First-principles data

Calculations on Sr₂MoO₅ in Pna2₁, No. 33 with r2SCAN meta-GGA yield an energy of formation of -2.8 eV/atom.